At the r²SCAN level, the orthorhombic Ti$_{3}$ZnN (010) surface [No. 63] (remark: on (010), nearest to Ti) shows a barrier to splitting gaseous H2 in r2SCAN of 0.03 eV.
According to r²SCAN, the hexagonal ordered Hf$_{0.25}$Zr$_{0.75}$ (20$\bar{2}$1) surface [No. 194] (remark: on (20−21), with the saddle 0.48 eV below the gas) has a barrier to splitting gaseous H2 in r2SCAN of 0 eV.
According to r²SCAN, the (102) surface of Mg3ZnTe4 [I-42m] (remark: on (102), next to Te and Zn) has a barrier to splitting gaseous H2 in r2SCAN of 1.359 eV, a barrier to splitting adsorbed H2 in r2SCAN of 1.46 eV, a transition-state energy for splitting H2 in r2SCAN of 1.36 eV and an energy of H2's fragments side by side in r2SCAN of 1.29 eV.
At the r²SCAN level, the hexagonal Y$_{3}$GeN$_{2}$ (10$\bar{1}$0) surface [No. 194] (remark: on (10−10), with the saddle 0.14 eV below the gas) shows a barrier to splitting gaseous H2 in r2SCAN of 0 eV.
According to r²SCAN, the tetragonal Ag$_{4}$Ge (121) surface [No. 87] (remark: on (121), next to Ag) has a barrier to splitting gaseous H2 in r2SCAN of 1.032 eV, an energy of H2's fragments side by side in r2SCAN of 0.14 eV and a transition-state energy for splitting H2 in r2SCAN of 1.03 eV.
At the r²SCAN level, the tetragonal MgPdAl$_{6}$ (001) surface [No. 123] (remark: on (001), next to Al and Mg) shows a barrier to splitting gaseous H2 in r2SCAN of 0.49 eV and a transition-state energy for splitting H2 in r2SCAN of 0.49 eV.
At the r²SCAN level, the (010) surface of Cu2HgGeTe3S [Cm] (remark: on (010), next to Cu) shows a barrier to splitting gaseous H2 in r2SCAN of 0.771 eV and a transition-state energy for splitting H2 in r2SCAN of 0.77 eV.
According to r²SCAN, the tetragonal Hf$_{2}$N (110) surface [No. 136] (remark: on (110), with the saddle 0.33 eV below the gas) has a barrier to splitting gaseous H2 in r2SCAN of 0 eV.